compound	space group	system	theory	result
GeSiN2O	Cm	ε_biax = -2.25% in the (001) plane, all other strains zero	HSE06@PBE	calculated smallest direct gap 5.288 eV
CdCl2	R-3m	-1% biaxial strain parallel to (0001)	PBE+D3	energy relative to the unstrained cell 1.106 meV/atom; mean in-plane stress, positive in tension -0.705 GPa
RbKNb2O6	P4/mmm	-	DFT-PBEsol	volume 12.9 Å³/atom
Ac3Si	P63/mmc	-	AM05	density of states within about 0.2 eV of the Fermi level 1.059 states/eV per atom
Li6In5Al	P3m1	-	DFT (LDA)	calculated band gap 0.00 eV
TaSe2	-	sheet	DFT-r2SCAN	work function 5.49 eV
Co7Ni	Pmm2	ε_biax = +1.5% in the (001) plane, all other strains zero	DFT-r2SCAN	calculated band gap 0.00 eV
PbO	-	sheet, uniaxially strained in-plane by +1.2%, normal to a shortest lattice vector	DFT-r2SCAN	hole mass (harmonic mean over directions) 1.980 m_e; energy relative to the unstrained cell 0.086 meV/atom; uniaxial stress, positive in tension 0.203 N/m